formula	method	Br-Si distance in the transition state (breaking bond) [Å]	magnitude of the transition state's imaginary frequency (rigid slab) [cm-1]	net Bader charge on the adsorbate in the transition state [e]	zero-point correction to the forward barrier [eV]
dissociation of adsorbed SiBrI2 into adsorbed SiI2 and Br on Si/Ti-terminated C54 TiSi2(131) (a < b < c setting)	rev-vdW-DF2	2.88	66	-0.84	-0.01
the reaction SiBr2* → SiBr* + Br* on Si-terminated TiSi(210) (axes b < c < a)	rev-vdW-DF2	3.13	75	-0.79	-0.01